According to HSE06 on r2SCAN geometries, an In atom (bonded to 5 O; 3.73 Å from the defect) at interstitial H (charge +1; as a hydroxyl; nearest metals In at 2.6 Å, In at 2.7 Å, In at 3.0 Å, In at 3.1 Å and In at 3.1 Å) in amorphous InZnO_x (In/Zn = 2/1) (remark: such values missed their lab check, which had only other elements; a learned potential made the glass; includes a lasting rearrangement of the glass) has a ¹¹⁵In quadrupolar coupling constant C_Q of 350 MHz.